Calculated properties

formula, case, theory, remark, Bader charge on the adsorbate (net) [e], "work function change upon adsorption, ΔΦ [eV]", highest-frequency harmonic mode of the adsorbate [1/cm]
Rh(CH2CHCHCH2)Cp adsorbed on Rh(111) precovered with 5.7 NH per nm², 1.57 nm² cell, rev-vdW-DF2, -, -0.18, -0.25, 3105
(CH3)3CNH2 on the Ir(111) surface at a hexafluoroacetylacetonate precoverage of 1.9 nm⁻², "1.61 nm² cell, hfac: hexafluoroacetylacetonate", rev-vdW-DF2, -, 0.36, -0.63, 3326
"Ni(PF3)4 adsorbed on the Cl-precovered (5.2 nm⁻²), Ni/Si-terminated NiSi(111) surface", 1.54 nm² cell, rev-vdW-DF2, the search may have missed a lower arrangement of the layer, -0.05, 0.03, 898
HCOO adsorbed on the Ru(0001) surface precovered with 2.9 × 10^14 CH2CHCH2/cm², 1.02 nm² cell, rev-vdW-DF2, -, -0.65, -0.03, 2920